Calculated properties

We ran r²SCAN on TlHgAlF6 (Imma, no. 74) and found that its calculated E_gap is 3.36 eV.

We ran r²SCAN on Nb2Pd9Cu (P4/mmm) and found that its interband contribution to ε_2 at 3 eV is 25 and its interband contribution to ε_2 at 5 eV is 6.7.

When AgAuSb4 (P21/c) is calculated with r2SCAN+rVV10, the DOS(E_F) (with SOC) is 0.43 per eV per atom.

When IrPd2In3 (Cmmm, no. 65) is calculated with r²SCAN, the average Bader volume per Ir atom is 20.9 Å3, the average Bader volume per Pd atom is 18.2 Å3 and the average Bader volume per In atom is 15.4 Å3.

When C15H18ClF2NO (C2, no. 5) is calculated with r2SCAN+rVV10, the electric field gradient V_zz at O is -19.3 ×10²¹ V/m², the asymmetry parameter of the electric field gradient at O is 0.85, the O quadrupolar coupling magnitude is 11.9 MHz, the position of the highest-frequency peak in the oxygen NQR spectrum is 3.23 MHz, the electric field gradient V_zz at N is -3.37 ×10²¹ V/m² and the asymmetry parameter of the electric field gradient at N is 0.49.

When Ta3TeI4Cl3 (P3m1, no. 156) is calculated with r2SCAN+rVV10 shifted to the HSE06 gap, the refractive index extrapolated to infinite wavelength is 2.68, the optical dielectric constant is 7.16, the index of refraction at 589 nm is 2.58, the Δn (long-wavelength limit) is 0.384, the birefringence (λ = 589 nm) is 0.161 and the direct absorption edge (α = 1 μm⁻¹) is 1.54 eV.

We ran r2SCAN+rVV10 on Cs2US3 (C2/m, no. 12) and found that its average volume per atom is 32.5 A^3/atom.

When Ti5Ru4Ga (P4/mmm) is calculated with r²SCAN, the ratio of absorption cross-section to particle volume for a small sphere suspended in water at wavelengths of 400 to 700 nm is 7.5 μm²/μm³ and the ratio of absorption cross-section to particle volume for a small sphere suspended in water at wavelengths of 700 to 1350 nm is 3.2 μm²/μm³.

When YPtZn2Ga (Imm2) is calculated with r²SCAN, the real part of the dielectric constant at a wavelength of 633 nm is -13 and the ε_2 at 633 nm is 13.

When RuSbPo (P21/c) is calculated with r²SCAN, the d_NN(Ru–Sb) is 2.68 Å and the d_NN(Ru–Po) is 2.69 Å.

When Hg2TcCl8 (C2/m, no. 12) is calculated with r2SCAN+rVV10, the valence-band density-of-states effective mass is 9.1 m_0, the 300 K effective density of valence-band states N_V is 6.9e+20 cm^-3 and the energy offset ΔE to the next same-spin valence band is 0.07 eV.

We ran r²SCAN on Cr7Mn (R-3m, no. 166) and found that its B_0 is 81 GPa.

We ran r2SCAN+rVV10 on Rb3GdBr6 (C2) and found that its E_form is -2.02 eV/atom.

We ran r²SCAN on CrU2S6 (P21/c) and found that its DOS(E_F) (with SOC) is 0.42 per eV per atom.

We ran HSE on RbKTl2Te2 (P-3m1, no. 164) and found that its calculated lowest direct bandgap is 2.06 eV, its calculated E_g (with SOC) is 1.36 eV and its calculated lowest direct energy gap with spin–orbit effects is 1.41 eV.

When Bi2CoTiO6 (P21/c, no. 14) is calculated with r2SCAN+U, the average spin moment per Co atom including induced moments is 3 Bohr magnetons.

When Ba2Sn3Sb6 (Pnma) is calculated with r2SCAN+rVV10, the m*_h,b is 0.49 m_0, the hole effective mass along [100] is 1.3 m_0 and the m_h* along c is 2.4 m_0.

We ran r²SCAN on SrNiPdGa (R3m) and found that its interband contribution to ε_2 at 0.5 eV is 23, its interband contribution to ε_2 at 0.75 eV is 8.9, its interband contribution to ε_2 at 1 eV is 7.5, its interband contribution to ε_2 at 1.25 eV is 19, its interband contribution to ε_2 at 1.5 eV is 12 and its interband contribution to ε_2 at 2 eV is 10.

When TaNi6Zn (P-6m2, no. 187) is calculated with r²SCAN, the reflectivity (450 nm) is 57 %, the reflectivity (550 nm) is 59 %, the reflectivity (633 nm) is 63 % and the reflectivity (650 nm) is 63 %.

We ran HSE on CaMg5Bi4 (P-3m1, no. 164) and found that its calculated lowest direct bandgap is 0.68 eV and its calculated E_g (with SOC) is 0.00 eV.

When Ba4Ag2O (I4/mmm) is calculated with r²SCAN, the interband contribution to ε_2 at 3 eV is 6.2 and the interband contribution to ε_2 at 5 eV is 3.7.

When BaIr2Ga5 (Immm) is calculated with r²SCAN, the average volume per atom is 20.6 A^3/atom.

We ran r²SCAN on NdVGe3 (P63/mmc, no. 194) and found that its Ge quadrupolar coupling magnitude is 13.0 MHz and its position of the highest-frequency peak in the germanium NQR spectrum is 2.13 MHz.

We ran r²SCAN on Ce3NiS6 (Cmc21) and found that its average volume per atom is 24.1 A^3/atom.

When Sr4BiNTe (I4mm, no. 107) is calculated with r2SCAN shifted to the HSE06 gap+SOC, the ordinary refractive index at 589 nm is 3.09 and the refractive index n in the crystallographic c direction at λ = 589 nm is 2.96.

We ran r²SCAN on YCoAg (Cmcm, no. 63) and found that its logarithmic volume derivative of the magnetic moment is 1.38 and its B is 72.4 GPa.

When CsPuF3 (C2/m, no. 12) is calculated with r²SCAN, the average volume per atom is 22.7 A^3/atom.

We ran r²SCAN on Sc8NSe3S3 (R-3m, no. 166) and found that its ratio of absorption cross-section to particle volume for a small sphere suspended in water at wavelengths of 400 to 700 nm is 32 μm²/μm³ and its ratio of absorption cross-section to particle volume for a small sphere suspended in water at wavelengths of 700 to 1350 nm is 7.2 μm²/μm³.

When C5H8O3S (P-1, no. 2) is calculated with r2SCAN+rVV10, the energy offset between the first and second valence bands is 0.01 eV.

When orthorhombic CaNbO3 is calculated with r²SCAN, the average Bader volume per Ca atom is 11.8 Å3, the average Bader volume per Nb atom is 10.0 Å3 and the average Bader volume per O atom is 13.1 Å3.

We ran r²SCAN on La3Pt4Ge2 (C2/m) and found that its second-order elastic constant C11 is 135 GPa, its second-order elastic constant C12 is 96.1 GPa, its second-order elastic constant C13 is 83.8 GPa, its second-order elastic constant C22 is 176 GPa, its second-order elastic constant C23 is 106 GPa and its second-order elastic constant C33 is 137 GPa.

When AgPt2Te3 (P-3m1, no. 164) is calculated with r²SCAN (remark: metallic, and in good metals electrons carry most of the heat), the ratio of bulk modulus to shear modulus is 2.62, the longitudinal elastic wave velocity (v_l) is 2.81 km s⁻¹, the v_t is 1.41 km s⁻¹, the mean sound velocity v_m is 1.59 km s⁻¹, the θ_Debye is 162 K and the κ_min is 0.37 W m⁻¹ K⁻¹.